First-principles data

compound & space group & case & method & electron DP constant [eV] \\
\hline
PbCuScS$_3$ & No. 63 & temperature: 900, bands: hse06, carriers: electrons, doping: 19 & strained cells' levels (r²SCAN, without spin-orbit coupling) & 1.0 \\